DFT results

| crystal | case | theory | remark | result |
|---|---|---|---|---|
| the aqueous cleavage of the Al-N bond of AlCl2(H2O)-NHAl(OH)2(H2O) (a cluster model of AlN) by OH⁻ | 3 further explicit waters, etchant at 1 mol/L, hydrolysis | ωB97M-V/C-PCM//B3LYP-D4 | this method missed its lab check; the change with temperature is unreliable; the metal has fewer neighbors than in many solids, so may react far more easily than its film; the metal may hold too few waters; ωB97M-V's barriers on metals are below measured ones; forms with a further bridge, which can be much lower, were left out | lg(k/s⁻¹) per bond from Eyring theory at 80 °C and c(etchant) = 1 mol/L 8.6 |
| the aqueous cleavage of the Sn-O bond of Sn(OH)3-OSn(OH)3 (a cluster model of SnO2) by F⁻ | 3 further explicit waters, etchant at 1 mol/L, a path on which the metal first binds the new group | LC-ωPBE-D3(BJ)/SMD//B3LYP-D4 | this method missed its lab check; the change with temperature is unreliable; the metal has fewer neighbors than in many solids, so may react far more easily than its film; the metal may hold too few waters; ωB97M-V's barriers on metals are below measured ones; forms with a further bridge, which can be much lower, were left out | lg(k/s⁻¹) per bond from Eyring theory at 80 °C and c(etchant) = 1 mol/L 5.7 |
| water-induced Sc–O bond scission in aqueous Sc(OH)F(H$_2$O)-OSc(OH)$_2$(H$_2$O) (a molecular model of Sc$_2$O$_3$) | pure-water hydrolysis, 3 explicit water molecules added | LC-ωPBE-D3(BJ)/SMD//B3LYP-D4 | this method missed its lab check; the change with temperature is unreliable; the metal has fewer neighbors than in many solids, so may react far more easily than its film; the metal may hold too few waters; ωB97M-V's barriers on metals are below measured ones; forms with a further bridge, which can be much lower, were left out | base-10 logarithm of the per-bond Eyring rate (s⁻¹) in neat water at 80 °C 6.9 |
| Si nitride Si-N bond cleavage by OH⁻ (Si(OH)$_3$-NHSiF$_3$ cluster, aqueous phase) | associative pathway, 3 additional explicit waters, etchant concentration 1 mol/L | LC-ωPBE-D3(BJ)/SMD//B3LYP-D4 | this method missed its lab check; the change with temperature is unreliable; ωB97M-V's Si-N barriers are far below those from measured etch rates | lg(k/s⁻¹) per bond from Eyring theory at 80 °C and c(etchant) = 1 mol/L 3.1 |
| aqueous cleavage of the Si-Si bond of SiF3-SiH2PH2 (a cluster model of phosphorus-doped silicon) by HF | associative pathway, 3 additional explicit waters, etchant concentration 1 mol/L | r2SCAN-D4/SMD//B3LYP-D4 | this method missed its lab check; the change with temperature is unreliable | lg(k/s⁻¹) per bond from Eyring theory at 80 °C and c(etchant) = 1 mol/L -2.5 |
| the aqueous cleavage of the Si-O bond of Si(OH)3-OSi(OH)2F (a cluster model of SiO2) by HF2⁻ | 3 further explicit waters, etchant at 1 mol/L, associative path | PBE0-D3(BJ)/SMD//B3LYP-D4 | this method missed its lab check; the change with temperature is unreliable | lg(k/s⁻¹) per bond from Eyring theory at 80 °C and c(etchant) = 1 mol/L 4.6 |
| water-induced Si–O bond scission in aqueous SiF$_3$-OSiH$_3$ (a molecular model of SiO$_2$) | associative pathway in pure water, 2 extra explicit H2O | PBE0-D3(BJ)/SMD//B3LYP-D4 | this method missed its lab check; the change with temperature is unreliable | base-10 logarithm of the per-bond Eyring rate (s⁻¹) in neat water at 80 °C 6.3; base-10 logarithm of the per-bond Eyring rate (s⁻¹) in neat water at 160 °C 5.9 |
| aqueous cleavage of the Si-Si bond of SiF3-SiH2CH3 (a cluster model of carbon-doped silicon) by HF | associative pathway, 3 additional explicit waters, etchant concentration 1 mol/L | PBE0-D3(BJ)/SMD//B3LYP-D4 | this method missed its lab check; the change with temperature is unreliable | lg(k/s⁻¹) per bond from Eyring theory at 80 °C and c(etchant) = 1 mol/L -6.7 |
| the aqueous cleavage of the Ti-O bond of Ti(OH)3-OTi(OH)3 (a cluster model of TiO2) by F⁻ | 2 further explicit waters, etchant at 1 mol/L, a path on which the metal first binds the new group | PBE0-D3(BJ)/SMD//B3LYP-D4 | this method missed its lab check; the change with temperature is unreliable; the metal has fewer neighbors than in many solids, so may react far more easily than its film; the metal may hold too few waters; ωB97M-V's barriers on metals are below measured ones; forms with a further bridge, which can be much lower, were left out | lg(k/s⁻¹) per bond from Eyring theory at 80 °C and c(etchant) = 1 mol/L 7.2 |
| Ge–O bond hydrolysis of Ge(OH)$_3$-OH in water | associative pathway in pure water, 3 extra explicit H2O | r2SCAN-D4/SMD//B3LYP-D4 | this method missed its lab check; the change with temperature is unreliable | base-10 logarithm of the per-bond Eyring rate (s⁻¹) in neat water at 80 °C 4.8; base-10 logarithm of the per-bond Eyring rate (s⁻¹) in neat water at 160 °C 4.5 |
| rupture of the boron–oxygen bond of B(OH)$_2$–OSi(OH)$_3$, a molecular model of borosilicate glass, through H$_3$O⁺-mediated acid hydrolysis in water | associative pathway, 2 additional explicit waters, etchant concentration 1 mol/L | PBE0-D3(BJ)/SMD//B3LYP-D4 | this method missed its lab check; the change with temperature is unreliable; probably too high, as the hydronium must stay beside the bond | lg(k/s⁻¹) per bond from Eyring theory at 80 °C and c(etchant) = 1 mol/L 2.1; lg(k/s⁻¹) per bond from Eyring theory at 160 °C and c(etchant) = 1 mol/L 2.5 |
| Zn–S bond oxidation in Zn(OH)(H$_2$O)$_2$-SH (ZnS cluster model) by aqueous Br$_2$ | 3 additional explicit water molecules, 1 M etchant, stepwise oxidation | r2SCAN-D4/SMD//B3LYP-D4 | this method missed its lab check; the change with temperature is unreliable; the metal has fewer neighbors than in many solids, so may react far more easily than its film; the metal may hold too few waters; ωB97M-V's barriers on metals are below measured ones | lg(k/s⁻¹) per bond from Eyring theory at 80 °C and c(etchant) = 1 mol/L 5.1 |
| aqueous cleavage of the Sn-O bond of Sn(OH)3-OGa(OH)2(H2O) (a cluster model of an oxide of In, Ga, Zn or Sn, such as IGZO or ITO) by HF with H3O⁺ | 3 extra explicit H2O, [preassociated etchant] = 1 M, via initial coordination of the entering group to the metal | ωB97M-V/C-PCM//B3LYP-D4 | this method missed its lab check; the change with temperature is unreliable; the metal has fewer neighbors than in many solids, so may react far more easily than its film; the metal may hold too few waters; ωB97M-V's barriers on metals are below measured ones; forms with a further bridge, which can be much lower, were left out | log10 of the Eyring rate constant per bond (s⁻¹) at 80 °C and 1 M preassociated etchant 1.7 |
| oxidation by aqueous H$_2$O$_2$ plus HF of the Si-Si back bond of Si(OH)F-Si on an edge of an H-capped Si10 cluster ((100) model) | stepwise oxidation by 1 molar preassociated etchant with 3 added explicit waters | LC-ωPBE-D3(BJ)/SMD//B3LYP-D4 | this method missed its lab check; the change with temperature is unreliable | log10 of the Eyring rate constant per bond (s⁻¹) at 80 °C and 1 M preassociated etchant 0.0 |
| aqueous Al(NH$_2$)$_2$(NH$_3$)-NHAl(NH$_2$)$_2$(NH$_3$) + HF reaction (Al–N cleavage, AlN cluster model) | with 3 extra explicit water molecules and 1 M etchant, route where the new group first attaches to the metal | ωB97M-V/C-PCM//B3LYP-D4 | this method missed its lab check; the change with temperature is unreliable; the metal has fewer neighbors than in many solids, so may react far more easily than its film; the metal may hold too few waters; ωB97M-V's barriers on metals are below measured ones; forms with a further bridge, which can be much lower, were left out | lg(k/s⁻¹) per bond from Eyring theory at 80 °C and c(etchant) = 1 mol/L 5.1 |
| breaking of the Si-N bond of SiF$_2$-NH in the cyclic cluster SiF$_2$NH(SiH$_2$NH)$_3$ (Si3N4 model) by the F⁻ anion in aqueous medium | associative pathway, 3 additional explicit waters, etchant concentration 1 mol/L | r2SCAN-D4/SMD//B3LYP-D4 | this method missed its lab check; the change with temperature is unreliable; ωB97M-V's Si-N barriers are far below those from measured etch rates | lg(k/s⁻¹) per bond from Eyring theory at 80 °C and c(etchant) = 1 mol/L 3.5 |
| H$_3$O⁺-assisted Si–O bond scission by HF in the hafnium silicate cluster SiF$_3$-OHf(OH)$_3$ in water | 1 M pre-complexed etchant, +3 explicit H2O, associative route | ωB97M-V/C-PCM//B3LYP-D4 | this method missed its lab check; the change with temperature is unreliable; the metal has fewer neighbors than in many solids, so may react far more easily than its film; the metal may hold too few waters; forms with a further bridge, which can be much lower, were left out | log10 of the Eyring rate constant per bond (s⁻¹) at 80 °C and 1 M preassociated etchant 6.4 |
| reaction in which HF$_2$⁻, accompanied by NH$_4$⁺, splits the Si–N bond of the silicon nitride model fragment Si(NHSiH$_3$)$_2$(NH$_2$)-NH$_2$ in an aqueous medium | 1 M pre-complexed etchant, +3 explicit H2O, associative route | PBE0-D3(BJ)/SMD//B3LYP-D4 | this method missed its lab check; the change with temperature is unreliable; ωB97M-V's Si-N barriers are far below those from measured etch rates | log10 of the Eyring rate constant per bond (s⁻¹) at 80 °C and 1 M preassociated etchant 7.3 |
| wet-etch cleavage of the B–N linkage in B(NH$_2$)$_2$–NHB(NH$_2$)$_2$ by F⁻ in aqueous solution, a cluster model for boron nitride | associative pathway, 3 additional explicit waters, etchant concentration 1 mol/L | ωB97M-V/C-PCM//B3LYP-D4 | this method missed its lab check; the change with temperature is unreliable | lg(k/s⁻¹) per bond from Eyring theory at 80 °C and c(etchant) = 1 mol/L -8.0 |
| cleavage of Si-O in Si(OSiH$_3$)(OH)$_2$-OH by OH⁻ in water, Si(OSiH$_3$)(OH)$_2$-OH being a cluster model of SiO$_2$ | associative pathway, 3 additional explicit waters, etchant concentration 1 mol/L | PBE0-D3(BJ)/SMD//B3LYP-D4 | this method missed its lab check; the change with temperature is unreliable | lg(k/s⁻¹) per bond from Eyring theory at 80 °C and c(etchant) = 1 mol/L 3.5 |
| attack by H$_2$O$_2$, with retention of its O–O bond, that ruptures the Ga–O bond of a GaF$_2$(H$_2$O)-OGa(OH)$_2$(H$_2$O) cluster representing Ga$_2$O$_3$ in aqueous medium | with 3 extra explicit water molecules and 1 M etchant, route where the new group first attaches to the metal | ωB97M-V/C-PCM//B3LYP-D4 | this method missed its lab check; the change with temperature is unreliable; the metal has fewer neighbors than in many solids, so may react far more easily than its film; the metal may hold too few waters; ωB97M-V's barriers on metals are below measured ones; forms with a further bridge, which can be much lower, were left out | lg(k/s⁻¹) per bond from Eyring theory at 80 °C and c(etchant) = 1 mol/L 6.4 |
| Si-Si scission by F⁻(aq) (Si model cluster: SiH$_2$(SiH$_3$)-SiH$_3$) | associative pathway, 4 additional explicit waters, etchant concentration 1 mol/L | LC-ωPBE-D3(BJ)/SMD//B3LYP-D4 | this method missed its lab check; the change with temperature is unreliable | lg(k/s⁻¹) per bond from Eyring theory at 80 °C and c(etchant) = 1 mol/L -6.4 |
| the aqueous cleavage of the In-O bond of In(OH)2(H2O)-OSi(OH)3 (a cluster model of a silicate of In) by HF with H3O⁺ | 3 further explicit waters, etchant at 1 mol/L, its parts already together, a path on which the metal first binds the new group | PBE0-D3(BJ)/SMD//B3LYP-D4 | this method missed its lab check; the change with temperature is unreliable; the metal has fewer neighbors than in many solids, so may react far more easily than its film; the metal may hold too few waters; ωB97M-V's barriers on metals are below measured ones; forms with a further bridge, which can be much lower, were left out | log10 of the Eyring rate constant per bond (s⁻¹) at 80 °C and 1 M preassociated etchant 5.9 |
| the aqueous cleavage of the Ge-Ge bond of GeH2(OH)-GeH3 (a cluster model of germanium) by HF2⁻ with NH4⁺ | 3 further explicit waters, etchant at 1 mol/L, its parts already together, direct path with no adduct | LC-ωPBE-D3(BJ)/SMD//B3LYP-D4 | this method missed its lab check; the change with temperature is unreliable; ωB97M-V's barriers for Ge and SiGe are far above those from measured etch rates | log10 of the Eyring rate constant per bond (s⁻¹) at 80 °C and 1 M preassociated etchant -10.6 |
| acid hydrolysis of the Mo–O bond in the MoO$_3$ cluster model MoO$_2$(OH)-OMoO$_2$OH by aqueous H$_3$O⁺ | +1 explicit H2O, [etchant] = 1 M, hydrolytic route | PBE0-D3(BJ)/SMD//B3LYP-D4 | this method missed its lab check; the change with temperature is unreliable; rough, as its top isn't a saddle; the metal has fewer neighbors than in many solids, so may react far more easily than its film; the metal may hold too few waters; with so few waters the barrier may be far off; ωB97M-V's barriers on metals are below measured ones; forms with a further bridge, which can be much lower, were left out | lg(k/s⁻¹) per bond from Eyring theory at 80 °C and c(etchant) = 1 mol/L 3.2; lg(k/s⁻¹) per bond from Eyring theory at 160 °C and c(etchant) = 1 mol/L 3.4 |
| Ta–O bond scission in aqueous TaO(OH)$_2$-OTaO(OH)$_2$, a molecular model of Ta$_2$O$_5$, by H2O with the aid of NH$_3$ | 1 M etchant, +3 explicit H2O, hydrolytic cleavage | PBE0-D3(BJ)/SMD//B3LYP-D4 | this method missed its lab check; the change with temperature is unreliable; rough, as its top isn't a saddle; the metal has fewer neighbors than in many solids, so may react far more easily than its film; the metal may hold too few waters; ωB97M-V's barriers on metals are below measured ones; forms with a further bridge, which can be much lower, were left out | lg(k/s⁻¹) per bond from Eyring theory at 80 °C and c(etchant) = 1 mol/L 3.9 |
| the aqueous cleavage of the Ge-Si bond of GeH(SiH3)F-SiH3 (a cluster model of SiGe) by OH⁻ | 3 further explicit waters, etchant at 1 mol/L, associative path | ωB97M-V/C-PCM//B3LYP-D4 | this method missed its lab check; the change with temperature is unreliable; ωB97M-V's barriers for Ge and SiGe are far above those from measured etch rates | lg(k/s⁻¹) per bond from Eyring theory at 80 °C and c(etchant) = 1 mol/L -2.8 |
| Si-Ge bond oxidation by H$_2$O$_2$ + NH$_3$ in water (SiGe, cluster model Si(GeH$_3$)$_3$-GeH$_3$) | stepwise oxidation by 1 molar preassociated etchant with 3 added explicit waters | PBE0-D3(BJ)/SMD//B3LYP-D4 | this method missed its lab check; the change with temperature is unreliable; ωB97M-V's barriers for Ge and SiGe are far above those from measured etch rates | log10 of the Eyring rate constant per bond (s⁻¹) at 80 °C and 1 M preassociated etchant -1.9 |
| aqueous Si(GeH$_3$)$_3$-OH + H$_3$PO$_4$ reaction (Si–O cleavage, SiGe cluster model) | direct mechanism with no adduct intermediate, 3 additional explicit waters, etchant concentration 1 mol/L | ωB97M-V/C-PCM//B3LYP-D4 | this method missed its lab check; the change with temperature is unreliable | lg(k/s⁻¹) per bond from Eyring theory at 80 °C and c(etchant) = 1 mol/L 0.3; lg(k/s⁻¹) per bond from Eyring theory at 160 °C and c(etchant) = 1 mol/L 0.6 |
| rupture of the Sn–N linkage of Sn(OH)$_3$-NHSn(OH)$_3$, a molecular model of the oxidised tin nitride surface, by the F⁻ anion in aqueous medium | with 3 extra explicit water molecules and 1 M etchant, route where the new group first attaches to the metal | PBE0-D3(BJ)/SMD//B3LYP-D4 | this method missed its lab check; the metal has fewer neighbors than in many solids, so may react far more easily than its film; the metal may hold too few waters; ωB97M-V's barriers on metals are below measured ones; forms with a further bridge, which can be much lower, were left out | lg(k/s⁻¹) per bond from Eyring theory at 25 °C and c(etchant) = 1 mol/L 1.5 |
| aqueous cleavage of the Si-B bond of SiF3-BH3⁻ (a cluster model of boron-doped silicon) by F⁻ | associative pathway, 3 additional explicit waters, etchant concentration 1 mol/L | r2SCAN-D4/SMD//B3LYP-D4 | this method missed its lab check; the change with temperature is unreliable; continuum solvation is poor at so high a charge | lg(k/s⁻¹) per bond from Eyring theory at 80 °C and c(etchant) = 1 mol/L -6.3 |
| Ge–O bond cleavage in GeH$_3$-OH by F⁻ in aqueous solution | associative pathway, 3 additional explicit waters, etchant concentration 1 mol/L | LC-ωPBE-D3(BJ)/SMD//B3LYP-D4 | this method missed its lab check; rough, as its top isn't a saddle | lg(k/s⁻¹) per bond from Eyring theory at 25 °C and c(etchant) = 1 mol/L -3.3 |